Q: What does strained cells' levels (r²SCAN, without spin-orbit coupling) give for SrPb2SnTe4 (#166) (temperature: 900, bands: hse06, carriers: holes, doping: 19)?
A: The hole deformation potential is 3.3 eV.

Task: estimate the strained cells' levels (r²SCAN, without spin-orbit coupling) result for NaGaTe2 (#140).
Answer: hole deformation potential 1.4 eV